DFT results

DFT-r2SCAN predicts that LiThIrSn (F-43m, cubic) has a volume of 21.8 Å3/atom.
r²SCANh gives BaThN2 (P6_3/mmc, hexagonal) a volume of 19.6 Å3/atom.
r²SCAN+rVV10 predicts that CsKSnI (I-42m, tetragonal) has a volume of 53.3 Å3/atom.
r²SCAN+rVV10 predicts that Sn2C8(P2O7) (R-3, rhombohedral) has a volume of 15.2 Å3/atom.